Calculated properties

## gas-phase reaction SbH2(iBu) → SbH2 + iBu
PBE0-D3(BJ) results
bond dissociation enthalpy at 298 K: 222.3 kJ/mol
reaction entropy at 298 K and 1 bar: 173 J/(mol K)

## Pca2₁ HfO2 with Lu on 6.25% and Ta on 6.25% of the cation sites, at zero stress, single quasirandom Hf28Lu2Ta2O64 supercell without domain walls, tensor axes: 1 long axis, 3 along P (P = 0 in fluorite)
PBEsol results
remark: not checked against measurements
elastic constant C44: 89 GPa
elastic constant C55: 90 GPa
elastic constant C66: 131 GPa

## the aqueous cleavage of the Ge-O bond of Ge(OH)3-OSiH3 (a cluster model of SiGe's oxide) by water (helped by NH3), 3 further explicit waters, etchant at 1 mol/L, associative path
ωB97M-V/SMD//B3LYP-D4 results
remark: this method missed its lab check
Gibbs energy barrier at 25 °C (largest rise from the reactants or any minimum reached first): 41.4 kJ/mol
log10 of the Eyring rate per bond in s⁻¹ (25 °C, 1 mol/L of etchant): 5.5
log10 of the second-order Eyring rate constant per bond in L mol⁻¹ s⁻¹ (25 °C, dilute limit): 5.5

## pristine TiN(100), bis(tert-butylimido)bis(dimethylamido)molybdenum adsorbed on a full inhibitor layer of trimethoxy(propyl)silane (bound by Si(nPr)(OMe)3 → SiC5H13O2* + CH3O*; 1.7 per nm²), 1.78 nm² surface unit cell
optB88-vdW//r²SCAN+rVV10 results
remark: not checked against measurements; its electronic state is in doubt
molecular adsorption energy (negative if bound): -0.95 eV